formula	symmetry	method	theoretical direct band gap [eV]
HgInGaTe4	I-4	r²SCAN	1.042